{"compound": "orthorhombic PbH3Br", "space_group": "No. 36", "system": "pressure: 5 GPa", "method": "HSE06+BSE", "real part of the complex refractive index at 589 nm with excitonic effects": 2.490}
{"compound": "rhombohedral Al10MgO16", "space_group": "No. 160", "method": "G0W0+BSE", "real part of the complex refractive index at 589 nm with excitonic effects": 1.714, "observed": "Al10MgO16 (spinel, Fd-3m): refractive index = 1.729 (at 589 nm, synthetic)"}
{"compound": "tetragonal YOCl", "space_group": "P4/nmm", "method": "HSE06+BSE", "real part of the complex refractive index at 589 nm with excitonic effects": 2.143}
{"compound": "tetragonal GaBN2", "space_group": "No. 115", "system": "+1% [110] uniaxial strain", "method": "HSE06+BSE", "real part of the complex refractive index at 589 nm with excitonic effects": 2.392}